{"formula": "Zn6P3Br2Cl", "sg": "P31m", "xc": "DFT (LDA)", "ΔE_mix vs. P3m1 Zn2PBr and P3m1 Zn2PCl [meV atom⁻¹]": -0.517}